Simulation summary

Formula  System  Theory  Remark  Quadrupole coupling C_Q of ¹⁷O [MHz]
amorphous InGaZnO4 of low density (4.75 g/cm³)  O atom (bonded to 2 In and 1 Ga; 3.42 Å from the defect) at an O vacancy holding one H (charge +1; as H on metal; the missing O was bonded to 1 In, 1 Ga and 1 Zn; nearest metals Zn at 1.8 Å, Ga at 2.2 Å, In at 2.2 Å, Ga at 3.2 Å and Zn at 3.7 Å)  HSE06 on r2SCAN geometries  such values missed their lab check; a learned potential made the glass  5.79